MoSiSb (P4/nmm)
functional: GGA-PBEsol
volume: 17.1 Å³/atom

InGaTe2 (I4/mcm), -1% uniaxial strain along [100]
functional: MACE-MPA-0 (machine-learned potential)
lowest optical phonon at the zone centre (negative if imaginary): -31.24 cm⁻¹

Na4Ba3SrAs4 (P-43m)
functional: HSE
calculated band gap: 1.52 eV

HfZrO4 (HZO) (P-42_1m)
functional: BLYP
energy of formation: -3.74 eV/atom

Pt6ZnSb (Fm-3m)
functional: SG4
lowest optical phonon at the zone centre (negative if imaginary): -29.39 cm⁻¹

Pt2SeS (Fmmm)
functional: HSE
calculated band gap: 1.33 eV

BeZn3S2Te2 (Amm2)
functional: r²SCAN
density: 4.857 g/cm³
mean distance to the nearest neighbour: 2.350 Å
lattice constant a: 4.012 Å
lattice constant b: 7.963 Å
lattice constant c: 11.23 Å
mean distance from Te to its 4 nearest neighbours: 2.555 Å

InAuNiSn (P3m1)
functional: r²SCAN
lattice constant a: 4.152 Å
lattice constant c: 5.237 Å
density: 10.39 g/cm³
mean distance to the nearest neighbour: 2.625 Å
shortest distance from In to its first shell of neighbours: 2.659 Å
longest distance from In to its first shell of neighbours: 2.815 Å

Na2YSbTe4 (P2/m)
functional: GGA-PBEsol
remark: without LO-TO splitting
top optical phonon: 180 cm-1

Ta2NbGe6 (C222)
functional: LDA
volume: 15.5 Å³/atom

VTiCN (R3m), at a pressure of 2.5 GPa
functional: HISS
lowest optical phonon at the zone centre (negative if imaginary): 204.2 cm⁻¹

ZnGaAsS (R3m), +2.25% equibiaxial strain in (0001), other strain components zero
functional: HSE
calculated band gap: 1.76 eV